Computed values

Si: silicon with 1 B added and 3 Si removed, in charge state −1, structure 15a187 by PBEsol => energy from the start -0.88 eV